{"formula": "Hf₃CoGe₂(001) surface", "sg": "No. 62", "case": "film 15.4 angstroms in thickness", "xc": "GGA-PBEsol", "surface energy γ [J/m2]": 1.97}
{"formula": "W₂Cr₂CN₃", "sg": "No. 187", "case": "carbon-site boron, 1 out of 4", "xc": "r²SCAN", "a-axis lattice constant [angstrom]": 2.797, "c lattice constant [angstrom]": 10.93, "avg. dopant–NN distance (6 neighbors) [angstrom]": 2.095, "lattice volume change on a per-atom basis [%]": 0.442}
{"formula": "Zr2NbPd", "sg": "P4/mmm", "case": "(110) surface, 4.7 Å film", "xc": "HSE", "remark": "doubtful", "DOS near EF (about ±0.2 eV) [states/eV per atom]": 0.820}
{"formula": "PuAs", "sg": "Fm-3m", "xc": "HSE12s", "magnetization M [Bohr magnetons per atom]": 2.50, "lab value": "saturation moment per atom 0.175 μB (NaCl type, extrapolated to 0 K)"}
{"formula": "Y₅Te", "case": "(110) surface slab, with a thickness of about 13 Å", "xc": "vdW-DF-cx", "work function φ [eV]": 2.37}
{"formula": "Hf₂Ni₃Cu₄", "sg": "No. 12", "case": "hafnium-site zirconium, 1 out of 8", "xc": "MACE-MPA-0 (machine-learned potential)", "substitutional energy [eV]": 0.08}
{"formula": "Co₂PtNi₂Al₅", "sg": "No. 99", "case": "neutral aluminum on the nickel site (site 1 of 2), 40 atoms per supercell", "xc": "r²SCAN", "DOS near EF (about ±0.4 eV) [states/eV per atom]": 0.430}
{"formula": "NbPdCu₄", "sg": "No. 216", "case": "niobium-site molybdenum, 1 out of 4", "xc": "HSE", "DOS near EF (about ±0.4 eV) [states/eV per atom]": 0.454}